Calculated properties

With HSE, we obtain for SiPS in Pbam (temperature: 300) a κ_L,c (300 K, BTE, HSE06) of 29.07 W m-1 K-1. Calculations on LaBiTc2O10 in P1 with r²SCAN with independent particles and HSE06's gap, at long wavelengths yield a static birefringence Δn (IPA) of 0.045 and an independent-particle refractive index in the long-wavelength limit of 2.20. In experiments on LaLuO3 (Pnma), the optical gap is 5.6 eV (perovskite). Calculations on perovskite LaLuO3 with HSE yield a computed smallest direct band-gap energy E_g,dir of 6.36 eV, a mass per unit volume of 8.19 g cm⁻³ and an energy above the convex hull of competing phases of 9 meV per atom. Calculations on BaNbO3 in P23 with r²SCAN, for the best-conducting or the mean polarisation yield a photon energy at which the interband ε_2 reaches 1 for the best-conducting or the mean polarization of 0.48 eV. With vdW-DF3-opt2, we obtain for Ba3Pt4Al2 in P-62m a V/N of 26.0 Å³ per atom. Measurements on BiVO4 (Pbcn) find a density of 6.57 g/cm³ (pucherite, calculated from X-ray cell). Calculations on orthorhombic BiVO4 with r²SCAN+U yield a mass per unit volume of 6.74 g cm⁻³ and an energy above the convex hull of competing phases of 8 meV per atom. With r²SCAN, we obtain for Al2Ti2GeO9 in C2/c a Debye-averaged speed of sound of 5.65 km/s, a maximum sound velocity over all directions of 9.84 km/s, a min. single-crystal sound speed (all directions) of 4.61 km/s, a longitudinal acoustic impedance of the polycrystalline aggregate of 41.9 MRayl and a κ_min (Cahill, 300 K) of 1.61 W m-1 K-1. With r²SCAN+U, we obtain for Li2Mn2OF6 in P-1 a r2SCAN+U BTE phonon MFP at 50% thermal conductivity accumulation at 300 K of 11.5 nm and a Γ_4ph/Γ_total of heat-carrying phonons at 300 K (r2SCAN+U, BTE) of 14.6 %. Calculations on cubic perovskite KBiO3 (wavelength: 633, thickness: 10) with r²SCAN yield a minimum principal-axis plasma energy ħω_p,min of 2.52 eV, a second-highest principal plasma energy divided by the highest of 1, a power reflection coefficient at 633 nm of 12 %, a Q_LSP (−ε′/ε″) at 633 nm of 0.00, a CIE L* of 46 and an a* of -9. With r²SCAN, we obtain for SrPd2Al2 in P4/nmm a formation energy from the elements of -0.77 eV atom⁻¹. With r²SCAN, we obtain for V3CrCoB4 in Cm a V/N of 8.9 Å³ per atom. Calculations on the (0001) facet of BaPdCu in P-6m2 with LDA yield an electron work function of 2.05 eV. Calculations on BiCdIn2O6 in R3 with r²SCAN yield a r.m.s. velocity on the Fermi surface of 1.84 10⁵ m/s, an unscreened plasma frequency along a of 1.35 eV, a plasma energy along the b direction of 1.35 eV and a plasma frequency along the c axis of 1.40 eV. Calculations on Re3Ni in Pm-3m (element: Ni) with r²SCAN, harmonic yield a one-dimensional root-mean-square displacement of nickel at 298 K from r2SCAN of 0.059 Å. With r²SCAN, we obtain for the (01-18) facet of YZr2N3 in P-3m1 an electron work function of 2.01 eV. Calculations on RbTlZnSiTe4 in C2/c (temperature: 300) with Boltzmann equation in r²SCAN yield a lattice thermal conductivity (κ_xx + κ_yy + κ_zz)/3 at 300 K in r2SCAN of 0.23 W m-1 K-1, a smallest principal value of the lattice thermal conductivity tensor at 300 K from the Boltzmann transport equation with r²SCAN of 0.19 W m-1 K-1, a max/min LTC anisotropy at 300 K (DFT-r2SCAN + BTE) of 1.48, a ⟨Γ/ω⟩ (phonon BTE, r2SCAN, 300 K) of 6.56 % and a fraction of the phonon thermal conductivity carried by interband tunneling at 300 K (r2SCAN BTE) of 51.13 %. Calculations on the (110) facet of La2ZnO4 in Pnma with r²SCAN yield a surface energy per unit area of 0.80 J m-2. Calculations on Ti2VO4 in Fdd2 with r²SCAN+U yield a V/N of 10.6 Å³ per atom. With r²SCAN, we obtain for the (331) facet of Cu6BeAl in Fm-3m a surface energy per unit area of 1.76 J m-2. With r²SCAN, we obtain for Sc3GaC in Pm-3m a formation energy from the elements of -0.79 eV atom⁻¹. With r²SCAN, we obtain for Zr7NbW in R3 a computed VBM–CBM gap of 0.00 eV. When NbN (phase not stated) is measured, the resistivity is 58 μΩ cm. Calculations on WC-type NbN with GGA-PBEsol yield a bulk resistivity at room temperature of 30.4 micro-ohm cm. Calculations on AgRhS2 in R-3m with r²SCAN yield a net magnetic moment μ of 0.00 Bohr magnetons per atom. With r²SCAN, we obtain for Rb2Na2Se in R-3m a V/N of 49.3 Å³ per atom. Calculations on PbNiO3 in R-3 with r²SCAN+U yield a largest atomic magnetic moment of 1.70 μB, a saturation magnetic polarisation J_s of 0.00 T and a lowest energy among non-FM spin configurations, referenced to FM of -4 meV per magnetic atom. With r²SCAN, we obtain for La2Pd11Ga3Th4O10 in Cmce a formation energy from the elements of -2.31 eV atom⁻¹. With GGA-PBEsol, we obtain for Ca2Sc3N4 in R-3m a V/N of 14.3 Å³ per atom. Calculations on Sc3HgN in Pm-3m with r²SCAN yield a formation energy from the elements of -1.24 eV atom⁻¹. With r²SCAN, we obtain for Rh3Bi2S2 in R-3m a formation energy from the elements of -0.38 eV atom⁻¹. With r²SCAN+rVV10, we obtain for the (211) facet of SiPF7 in Pmn21 a surface energy per unit area of 0.11 J m-2. With HSE, we obtain for BaMnO3 in Pnma a formation energy from the elements of -2.31 eV atom⁻¹. With r²SCAN+U, we obtain for LiFe2V3O8 in P4332 a mass per unit volume of 4.58 g cm⁻³ and an energy above the convex hull of competing phases of -6 meV per atom.